Calculated properties

Sr3FeN3 (Cmcm)
functional: DFT (r2SCAN)
electron effective mass along the b axis: 1.4 m_0
electron effective mass along the a axis: 3.8 m_0

orthorhombic AlH2Cl3 (Cmcm)
functional: r2SCAN+rVV10
electron effective mass along [001]: 0.50 m_0
electron effective mass along the a axis: 0.80 m_0
electron effective mass along the b axis: 4.1 m_0

rhombohedral Y2CS (R3m)
functional: DFT (r2SCAN)
m_e* (∥ ab): 0.27 m_0
electron effective mass along [001]: 0.56 m_0

K3SiTe3 (C2/m)
functional: r2SCAN+rVV10
m_e* at 7° from c: 0.44 m_0
electron effective mass along the b axis: 0.76 m_0
effective electron mass at 7° to the a* axis: 0.82 m_0

rhombohedral Ni2Fe3Nb(PO4)6 (R3)
functional: r2SCAN+U
m_e* (∥ ab): 33 m_0
electron effective mass along [001]: 16 m_0

monoclinic Li3Dy2ErSe6 (C2/m)
functional: DFT (r2SCAN)
electron effective mass along the b axis: 0.40 m_0
electron effective mass along the a axis: 0.41 m_0
effective mass of electrons along the ab-plane normal: 0.54 m_0

triclinic C15H15F2NO3 (P-1)
functional: r2SCAN+rVV10
effective electron mass at 9° to the [1−10] direction: 3.1 m_0
effective electron mass at 14° to the [110] direction: 30 m_0

rhombohedral Ag2OsBr6 (R-3)
functional: r2SCAN+rVV10
m_e* (∥ ab): 4.6 m_0
electron effective mass along [001]: 4.2 m_0

tetragonal LaGdO2Cl2 (P4mm)
functional: DFT (r2SCAN)
m_e* (∥ ab): 40 m_0
electron effective mass along [001]: 47 m_0

rhombohedral Rb3NbTe3Se (R3m)
functional: r2SCAN+rVV10
m_e* (∥ ab): 0.94 m_0
electron effective mass along [001]: 1.8 m_0

monoclinic C14H10O8 (C2/c)
functional: r2SCAN+rVV10
electron effective mass at 3° from the a axis: 2.8 m_0
electron effective mass along the b axis: 9.8 m_0
effective mass of electrons at an angle of 3° to the normal of the ab plane: 18 m_0

tetragonal SrCaMg2F8 (I-4)
functional: DFT (r2SCAN)
m_e* (∥ ab): 0.55 m_0
electron effective mass along [001]: 0.56 m_0

monoclinic LaBS3 (P2_1/m)
functional: DFT (r2SCAN)
electron effective mass along the b axis: 0.59 m_0
effective electron mass at 16° to the [10−1] direction: 1.9 m_0
electron effective mass along [101]: 2.6 m_0

trigonal Tl2PdF6 (P-3m1)
functional: DFT (r2SCAN)
m_e* (∥ ab): 5.1 m_0
electron effective mass along [001]: 5.6 m_0

rhombohedral Cs2Cu3IrF12 (R-3m)
functional: DFT (r2SCAN)
m_e* (∥ ab): 19 m_0
electron effective mass along [001]: 5.6 m_0

triclinic MnCr(PO4)2 (P1)
functional: r2SCAN+U
effective electron mass at 2° to the [11−1] direction: 1.3 m_0
effective electron mass at 10° to the [1−1−1] direction: 8.6 m_0
effective electron mass at 10° to the [1−11] direction: 27 m_0

monoclinic CuNBr (P2_1/c)
functional: r2SCAN+rVV10
electron effective mass along [001]: 0.63 m_0
electron effective mass along the b axis: 0.85 m_0
electron effective mass along the a axis: 12 m_0

orthorhombic Mn2VO4(OH) (Pnma)
functional: r2SCAN+U
electron effective mass along [001]: 9.8 m_0
electron effective mass along the b axis: 11 m_0
electron effective mass along the a axis: 14 m_0

monoclinic RbAgSe3 (C2/c)
functional: r2SCAN+rVV10
effective electron mass at 3° to the [101] direction: 0.21 m_0
electron effective mass along the b axis: 0.33 m_0
effective electron mass at 8° to the [10−1] direction: 0.76 m_0

tetragonal Cs2SrBr2Cl2 (I4/mmm)
functional: r2SCAN+rVV10
m_e* (∥ ab): 0.39 m_0
electron effective mass along [001]: 0.44 m_0

CsZnPO4 (Pnma)
functional: DFT (r2SCAN)
electron effective mass along [001]: 0.44 m_0
electron effective mass along the b axis: 0.44 m_0
electron effective mass along the a axis: 0.46 m_0

MgMnHfS4 (Imma)
functional: DFT (r2SCAN)
electron effective mass along the b axis: 0.35 m_0
electron effective mass along the a axis: 0.54 m_0
electron effective mass along [001]: 2.4 m_0

Y2Ti2O5S2 (I4/mmm)
functional: DFT (r2SCAN)
m_e* (∥ ab): 0.62 m_0

monoclinic Tl2CeAg2Se4 (C2/m)
functional: r2SCAN+rVV10
electron effective mass along the b axis: 18 m_0